Within hybrid DFT (HSE06), the point defect Mn(Ti) in TiIrSi (space group P31m, #157) (1 out of 9) is found to have a substitution energy of 1.50 eV. The (010) surface of CsRbIn2O2 (space group Cm) (3.6 Å film) was studied in hybrid DFT (HSE06) (remark: doubtful: the cells may differ in a second way, such as a distortion that only some of them made, so their differences needn't come from the stated change), where its surface energy equals 0.16 J/m2. Ru substituting for Fe (site 1 of 2) in Fe4Ir7Ni (space group P-3m1) (6.25% Ru) was studied in DFT (r2SCAN) (remark: doubtful: differences from other cells or methods may come from unequal k-meshes, smearings or other settings), where its net spin moment of the cell equals 44.08 μB. Within DFT-LDA, a (100)-oriented Fe2NiGa surface (space group I4/mmm, #139) (6.9 Å thick film) is found to have a magnetic moment of 1.27 μB/atom. a (110)-oriented ScIrBi surface (space group F-43m, #216) (9.0 Å thick film) was studied in DFT-LDA, where its surface energy equals 1.35 J/m2. a (110)-oriented RbNa2Bi surface (space group Fm-3m, #225) (11.3 Å thick film) was studied in PET-MAD-S 1.6 (machine-learned potential), where its surface energy equals 0.28 J/m2. Within vdW-DF2, a two-dimensional structure of manganese disulfide (MnS2) (space group R-3m, #166) (layer number N = 1) is found to have a density of states within about 0.2 eV of the Fermi level of 0.319 states/eV per atom, a spin polarisation near the Fermi level of -33.88 % and a largest spin moment on one atom of 2.799 μB. The point defect O(i) (q = 0) in Zr3Ta5C8 (space group Cm, #8) (pure-element reservoirs, 48-atom supercell) was studied in DFT (r2SCAN), where its formation energy equals 1.17 eV.